[r²SCAN+rVV10//rev-vdW-DF2] reaction cyclo[CH2CH2CH2CH2CH2]* → cyclo[CH2CH2CH2CH2CH]* + H* on Al-terminated γ-TiAl(110) (remark: not checked against measurements; the slab's lower magnetic state isn't used): reaction energy E_rxn, non-interacting separate adsorbates = 0.20 eV
[RPBE//r²SCAN+rVV10] hydroxylated monoclinic HfO2(-111) with 2.3 terminal and 2.3 bridging OH/nm², reaction O-H* + HfI4 → O-HfI3* + HI (first ligand exchange), surface cell area 1.31 nm² (remark: not checked against measurements): ΔE_rxn from the separated reactants to the separated products = -0.25 eV, E_rxn at the most stable site found (separated products vs. separated reactants) = -0.34 eV, reaction energy from separated reactants to adsorbed products, before desorption = -0.13 eV, desorption energy of the volatile product = -0.12 eV
[PBE0-D3(BJ) on r²SCAN+rVV10 geometries] amorphous TiO2 network, reaction Ti-O + H2O → Ti-OH + H-O of one molecule with one Ti-O bond, attack at the Ti of one TiO6 unit, 1.92 Å bond taken as typical, leaving O shared by 3 Ti at 97° and 155° to this bond (remark: the same calculation in r2SCAN+rVV10 missed its lab check on reaction energies; a learned potential made the glass; other bonds change too; the search is unsure in glasses with a metal; the attacked bond doesn't fully break): ΔrE relative to the infinitely separated molecule and glass, negative if exoergic = 0.42 eV
[RPBE//rev-vdW-DF2] the reaction SiCl2F* → SiClF* + Cl* on Si-terminated CoSi2(111) (remark: not checked against measurements): reaction energy E_rxn, non-interacting separate adsorbates = 0.19 eV
[optB88-vdW//rev-vdW-DF2] reaction Ru(chd)* → Ru* + chd* on Al-terminated RuAl(100) precovered with 9.3 Al per nm², 1.07 nm² cell, chd: 1,3-cyclohexadiene (remark: this method puts whole depositions too far uphill): reaction energy E_rxn, non-interacting separate adsorbates = 0.71 eV
[r²SCAN+rVV10//rev-vdW-DF2] reaction Ti(cyclo[CCHCHCHCH])Cl3* → TiCl3* + cyclo[CCHCHCHCH]* on Si-terminated C54-TiSi2(111) (remark: this method puts whole depositions too far uphill; the surface itself rearranges): reaction energy E_rxn, non-interacting separate adsorbates = 0.52 eV
[r²SCAN+rVV10//rev-vdW-DF2] elementary step C2H4* → 2CH2* on the Co(0001) surface (remark: not checked against measurements): reaction energy E_rxn, non-interacting separate adsorbates = 0.84 eV
[ωB97M-V//r²SCAN+rVV10] 2×1-reconstructed Si(001), otherwise H-terminated, reaction Cl* + H* → HCl(g) (recombinative desorption) at the two atoms of one dimer (Ge-Cl and Ge-H), surface cell area 2.36 nm² (remark: not checked against measurements): E_rxn to fully separated products = 2.30 eV, reaction energy with products still adsorbed = 2.00 eV, desorption energy of the volatile product = 0.29 eV
[rev-vdW-DF2] reaction CHC* → CH* + C* on Ru(0001) precovered with 3.9 CN per nm², 1.02 nm² surface supercell (remark: not checked against measurements): reaction energy E_rxn, non-interacting separate adsorbates = -0.11 eV
[RPBE//rev-vdW-DF2] scission of CH2CH* into C2H2* and H* on the (011) face of IrSi terminated by Si (axes b < a < c) (remark: not checked against measurements): reaction energy E_rxn, non-interacting separate adsorbates = 0.33 eV
[ωB97M-V//r²SCAN+rVV10] amorphous Si3N4 with 4.3 NH2 and 4.3 NH per nm², reaction Ru(tmm)(CO)3 → Ru(tmm)(CO)2* + CO (Ru(tmm)(CO)3 = tricarbonyl(trimethylenemethane)ruthenium) at a full inhibitor layer of benzenethiol (bound by PhSH + NH2* → C6H5S* + NH3; 3.4 per nm²), 1.16 nm² cell (remark: not checked against measurements; its edge-sharing tetrahedra may be unusually reactive; one patch of a glass that a learned potential made; the slab has a lower form): final-state energy with products adsorbed, relative to reactants at infinite separation = 2.16 eV, ΔE_rxn (separated reactants → separated products) = 2.32 eV
[rev-vdW-DF2] reaction W((CH3)3CN)2(N(CH3)2)2* → W((CH3)3CN)(N(CH3)2)2* + (CH3)3CN* on Si-terminated tetragonal WSi2(112) (remark: this method puts whole depositions too far uphill): reaction energy E_rxn, non-interacting separate adsorbates = -1.53 eV
[HSE06-D3(BJ)//r²SCAN+rVV10] H-passivated Si(001)-2×1, except at the reaction site, with a single subsurface P atom just below that site, reaction Si2H6(g) → SiH3* + SiH3* (dissociative adsorption) at the two atoms of one dimer (bare Si and bare Si), surface cell area 2.36 nm² (remark: not checked against measurements; its electronic state is in doubt): reaction energy relative to the separated reactants = -1.91 eV
[r²SCAN+rVV10//rev-vdW-DF2] CO2 dissociation to CO + O on Mo(110) with 7.1 preadsorbed CO per nm², 1.12 nm² surface supercell (remark: not checked against measurements): reaction energy E_rxn, non-interacting separate adsorbates = -1.66 eV
[RPBE//rev-vdW-DF2] surface reaction N2_ads → 2 N_ads at the Al/Ni-terminated (110) surface of NiAl (remark: not checked against measurements): reaction energy E_rxn, non-interacting separate adsorbates = 0.04 eV
[HSE06-D3(BJ)//r²SCAN+rVV10] amorphous SiO2 surface bearing 4.1 OH groups per nm², reaction Ru(C6H6)(chd) → Ru(C6H6)* + chd (with further changes of bonds; Ru(C6H6)(chd) = (benzene)(1,3-cyclohexadiene)ruthenium), 1.45 nm² surface unit cell (remark: not checked against measurements; one patch of a glass that a learned potential made; other bonds change too; the slab has a lower form): ΔE_rxn (separated reactants → separated products) = 1.46 eV